DFT results

formula; symmetry; method; result
Mn2NiPt5; Pbam, orthorhombic; r2SCAN; "density of states at the Fermi energy including spin-orbit interaction 0.54 per eV per atom; spin-orbit-corrected cohesive energy E_coh 5.07 eV/atom"
CdSb4Sn2Zn; I-4, tetragonal; r2SCAN+rVV10; "average Cd Bader charge 0.31 e; average Zn Bader charge 0.34 e; average Sn Bader charge 0.38 e; average Sb Bader charge -0.35 e"
TlNpSe2F; P21/m; HSE06; theoretical Eg (direct) 2.11 eV
BaMg17Y; R3m, rhombohedral; r2SCAN; "free-carrier plasma frequency 3.11 eV; Fermi velocity vF (rms) 4.36 ×10⁵ m/s; figure of merit ρ0λ 24.1 ×10⁻¹⁶ Ω m²; lowest plasma frequency ωp 3.02 eV; maximum plasma frequency 3.29 eV; ρλ along the most favorable axis 21.7 ×10⁻¹⁶ Ω m²"